Simulation summary

Q: What does TASK give for oxygen-vacancy–hydrogen complex near the interface of an amorphous HfO2 film on amorphous In3GaZn2O8 (0.1 Å into the amorphous HfO2 from interface 1) (remark: one site in one model; a metastable level in HSE06; the glass itself may hold the carrier; the passivant doesn't stay bonded at the defect; includes a wider rearrangement of the stack; the same calculation in HSE06 missed its lab check)?
A: The Fermi level above the amorphous In3GaZn2O8 VBM at which charge states +2 and +1 have equal formation energy is 1.58 eV.

Q: What does r²SCAN give for an O vacancy near the interface of amorphous Al2O3 on amorphous In3GaZn2O8 (2.0 Å into the amorphous Al2O3 from interface 1, at a site bonded to 2 Al + 1 In) (remark: one site in one model; one charge is only metastable; includes a wider rearrangement of the stack; not converged with the cell's size; the same calculation in HSE06 missed its lab check)?
A: The Fermi level above the amorphous In3GaZn2O8 VBM at which charge states +1 and 0 have equal formation energy is 1.39 eV.